First-principles data

BiAlO3 in R3m was studied in DFT-LDA, where its m_e* equals 0.25 mₑ. Within DFT (PBEsol), the barium cobalt copper oxide Ba₂CoCuO₆ in P3̄m1, #164 (remark: doubtful) is found to have a largest on-site spin moment of 0.000 μB.